monoclinic Y2Zr3Rh4 (P2_1/c, #14); DFT (r2SCAN); product of resistivity and electron mean free path along the least favourable axis: 35.4 ×10⁻¹⁶ Ω m²
tetragonal Hf4FeSi (P4/mcc, #124); DFT (r2SCAN); Hf 5d electron count per atom (filled states): 3.1; barycentre of the filled part of the Hf 5d band referenced to the Fermi energy: -1.72 eV; Fe 3d electron count per atom (filled states): 6.8; barycentre of the filled part of the Fe 3d band referenced to the Fermi energy: -2.33 eV; Si 3p electron count per atom (filled states): 3.0; barycentre of the filled part of the Si 3p band referenced to the Fermi energy: -3.33 eV
tetragonal KNdTe4 (P4/nbm, #125); r2SCAN+rVV10; effective hole mass parallel to the ab plane: 0.26 m0; m_h* (∥ c): 15 m0
magnesiotaaffeite-2N'2S (Mg3BeAl8O16); r2SCAN + spin-orbit coupling; r²SCAN bandgap including SOC: 6.35 eV
orthorhombic YNbRh2Bi2 (Pmn2_1, #31); r2SCAN + spin-orbit coupling; hole-band spin splitting: 14 meV; VB spin-splitting coefficient α: 0.49 eV Å; energy separation of the spin-split conduction bands: 67 meV; SOC-induced spin-splitting parameter α (conduction band): 0.69 eV Å
triclinic Tl2SiSe3 (P-1, #2); r2SCAN+rVV10; m_e*: 0.47 m0
Sr6In2N (Fm-3m); DFT (r2SCAN); slope of ln(magnetic moment) vs. ln(volume): 0.16; inverse volume compressibility: 26.3 GPa
cubic Ga2Sn (Fd-3m, #227); DFT (r2SCAN); Ga 4s PDOS at E_F (states/eV/Ga atom): 0.12; Ga 4p PDOS at E_F (states/eV/Ga atom): 0.28; Sn 5s PDOS at E_F (states/eV/Sn atom): 0.093; Sn 5p PDOS at E_F (states/eV/Sn atom): 0.41
rhombohedral Co2Ni3 (R-3m, #166); DFT (r2SCAN); V/N: 10.6 Å³ per atom
orthorhombic Ni5Ga2Al (Cmmm, #65); DFT (r2SCAN); G-modulus: 79.7 GPa; Young modulus: 210 GPa; Poisson's ratio: 0.31; calculated density: 8.35 g cm⁻³; inverse volume compressibility: 189 GPa; elastic anisotropy index Aᵁ: 1.2
hexagonal Nd3Co13B2 (P6/mmm, #191); DFT (r2SCAN); calculated density: 8.48 g cm⁻³
hexagonal Ca2CoGa3 (P6_3/mmc, #194); DFT (r2SCAN); nearest-neighbour bond length d(Co–Ga): 2.60 Å; nearest-neighbour bond length d(Ca–Ga): 3.07 Å